First-principles data

Ca2MgP2 in Cmc21 by DFT (r2SCAN) -> crystallographic density Dx 2.35 g/cm³, energy relative to competing phases -9 meV atom⁻¹, cohesive energy (E_coh) 3.78 eV/atom